Calculated properties

| Formula | Space group | Case | Theory | Remark | Result |
|---|---|---|---|---|---|
| AuSn2Te3 | Immm | - | r2SCAN | - | density of states within about 0.2 eV of the Fermi level 0.379 states/eV per atom |
| In2AlGaS4 | C2 | at 4 GPa | PBEsol | - | lattice constant a 9.473 Å; lattice constant b 7.390 Å; lattice constant c 5.925 Å; density 4.666 g/cm³; mean distance to the nearest neighbour 2.441 Å; shortest distance from Al to its first shell of neighbours 2.264 Å |
| Re5In | Cmmm | - | PBEsol | - | density 18.90 g/cm³; mean distance to the nearest neighbour 2.690 Å; lattice constant a 3.973 Å; lattice constant b 11.57 Å; lattice constant c 3.998 Å; mean distance from the In site to its 12 nearest neighbours 2.830 Å |
| SrGdF5 | P4/mmm | - | PBEsol | - | volume 13.2 Å³ per atom |
| CsSnBiBr6 | P-31c | - | HSE06 | - | volume 45.1 Å³ per atom |
| Ba2ZrHfO6 | P4/mmm | - | PBEsol | - | lowest optical phonon at the zone centre (negative if imaginary) 80.20 cm⁻¹; mean electronic relative permittivity 4.828; long-wavelength refractive index (mean over directions) 2.197; birefringence (extraordinary less ordinary index) -0.001 |
| NbRu2Zn | Fm-3m | - | MACE-MPA-0 (machine-learned potential) | - | bulk modulus 231 GPa |
| Li2CdSiS3Te | Cm | - | r2SCAN | - | hole mass (harmonic mean over directions) 1.028 m_e |
| Mn5Ga2Sn | I-4m2 | - | PET-OMat-S (machine-learned potential) | not the ground state | bulk modulus 82 GPa |
| B8P6SbAs | Amm2 | -2.4% [001] uniaxial strain | evGW0@PBEsol | - | calculated band gap 1.24 eV |
| Mo4Rh8Co3Ni | Cm | - | HSE06 | doubtful | formation energy -0.22 eV per atom |
| InBN2 | P3m1 | - | HSE06 | - | calculated smallest direct gap 1.899 eV; hole mass (harmonic mean over directions) 0.517 m_e |
| tetragonal CaTiO3 perovskite | - | +1.5% [110] uniaxial strain | AM05 | doubtful | hole mass (harmonic mean over directions) 1.917 m_e |
| ordered Ta1.5Nb0.5O3 | P-1 | -2.4% [100] uniaxial strain | r2SCAN | doubtful | electron effective mass 2.17 electron masses |
| W2Mo2CrN5 | P3m1 | 4% unlike-species pairs, P3m1 ordering | PET-OMat-S (machine-learned potential) | - | formation energy -0.36 eV per atom |
| Ga3In4As4Sb3 | R3m | - | MACE-MPA-0 (machine-learned potential) | - | volume 29.7 Å³ per atom |
| RuMn2Al3 | P4/mmm | - | PBEsol+DMFT | - | calculated band gap 0.00 eV |
| CoNi5Cu4 | P4/mmm | - | MS1 | - | largest spin moment on one atom 1.935 μB |
| TaO | I-4m2 | same cell size and shape as VO | PBEsol | - | density of states within about 0.4 eV of the Fermi level 0.779 states/eV per atom |
| HfVSb | I4/mmm | (110) biaxial strain, ε = +0.5% | PET-OMat-S (machine-learned potential) | - | volume 19.4 Å³ per atom |
| BaAl2TiO6 | R-3 | same cell size and shape as BaAl2HfO6 | LDA+U | - | calculated smallest direct gap 3.361 eV |
| Al3S2 | R-3m | - | MACE-MPA-0 (machine-learned potential) | - | shear modulus (Hill average) 30.81 GPa; Young's modulus (Hill average) 73.63 GPa; elastic constant C11 97.72 GPa; elastic constant C12 16.57 GPa; elastic constant C13 13.30 GPa; elastic constant C33 81.82 GPa |
| GeH3BCl5NSi | P21/m | at a pressure of 1 GPa | HSE12 | - | calculated smallest direct gap 6.907 eV |
| Sb2S2Se | Immm | - | WC | - | volume 26.5 Å³ per atom |
| monteponite (CdO) | - | (110) biaxial strain, ε = -1% | r²SCAN-L | - | density of states within about 0.2 eV of the Fermi level 0.160 states/eV per atom; mean Fermi velocity 1.958 10⁵ m/s; energy relative to the unstrained cell 1.838 meV/atom; mean in-plane stress, positive in tension -2.060 GPa |
| Rb2In2PbSn | P4mm | - | r²SCAN+D3(BJ) | doubtful | reflectance at 589 nm 36.88 %; extinction coefficient at 589 nm 1.656 |
| PdAuAg2Sn6 | P2 | - | PBEsol | - | density of states within about 0.2 eV of the Fermi level 0.406 states/eV per atom |
| CuI2 | C2/m | - | rev-vdW-DF2 | - | formation energy -0.41 eV per atom |
| BaCe4Y4 | I4/mmm | - | HSE06 | - | volume 33.6 Å³ per atom |
| Mo5Ru3Ni2 | Cm | at 5 GPa | PBEsol | - | density of states within about 0.2 eV of the Fermi level 0.932 states/eV per atom |
| FeNi2Te4 | C2/m | (100) biaxial strain, ε = +1% | PET-OMat-S (machine-learned potential) | - | energy relative to the unstrained cell 1.700 meV/atom; mean in-plane stress, positive in tension 1.292 GPa |
| Ba4Zn3Al | Pmm2 | - | PET-OMAD-S (machine-learned potential) | - | shear modulus (Hill average) 9.61 GPa; Young's modulus (Hill average) 25.13 GPa; Poisson's ratio (Hill average) 0.308; longitudinal speed of sound in a polycrystal 2.707 km/s; transverse speed of sound in a polycrystal 1.426 km/s; elastic Debye temperature 146.6 K |